Crystal & Symmetry & System & Method & Result \\
\hline
titanium tantalum boride TiTaB3 & Cmcm & (001) surface, 6.1 Å thick film & MACE-MPA-0 (machine-learned potential) & surface energy σ 3.5 J m⁻² \\
Na2MnP2O7 & P-1 & - & GGA-PBEsol & computed largest energy gap near the Fermi level 2.251 eV; computed occupied-unoccupied gap 2.251 eV \\
HfZrAsP & P-3m1 & (11-20) surface, 5.5 Å film & MACE-MPA-0 (machine-learned potential) & surface energy σ 1.6 J m⁻² \\
lanthanum copper phosphide La3Cu4P4 & Immm & neutral carbon interstitial defect, cell size N_atoms = 33 & r²SCAN+SOC & mean density of states in a window of roughly ±0.4 eV centred on E_F 0.317 states/eV per atom \\